Computed values

Compound & Symmetry & Case & Theory & Remark & Result \\
\hline
a-InGaZnO (In:Ga:Zn = 2:1:1) & - & Ga atom (bonded to 4 O; 3.72 Å from the defect) at interstitial H (charge -1; as a hydroxyl; nearest metals Zn at 2.6 Å, In at 2.7 Å, In at 3.0 Å, In at 3.1 Å and In at 3.1 Å) & r²SCAN & such values missed their lab check; a learned potential made the glass; metals trap two of the electrons, and in HSE06 such forms are almost never as stable as charge +1; includes a lasting rearrangement of the glass; the sign means little, as η is near 1 & ⁷¹Ga quadrupolar coupling constant C_Q -10.8 MHz; asymmetry η$_Q$ of the quadrupole coupling tensor 0.93 \\
TiN & Fm-3m & B step (close-packed, with a triangular microfacet) on the Ti-ended (111) surface, unreconstructed, one layer high, from the vicinal (331) surface with terraces 6.0 Å wide, lowest-energy edge termination in PBEsol at midway chemical potentials, whose least coordinated atom is Ti with 3 neighbours, with 0.67 more N atoms per period than the crystal and its terraces would have, for the N atom with 4 neighbours within 2.53 Å & GGA-PBEsol & - & z − z$_{bulk}$ (z along the outward normal of the vicinal surface) -0.06 Å; average bond length change relative to bulk -4.2 % \\